Crystal; Case; Method; Remark; Energy of the transition state relative to the gas-phase reactant [eV]
reaction Ru(cymene)(chd)* → Ru(chd)* + cymene* on Ru(10-15) precovered with 0.6 cymene per nm²; 1.69 nm² cell, chd: 1,3-cyclohexadiene, cymene: p-cymene; RPBE//rev-vdW-DF2; "the barrier may be far too high, as the path may not begin at the reactant's lowest pose; the search may have missed a lower arrangement of the layer"; 0.04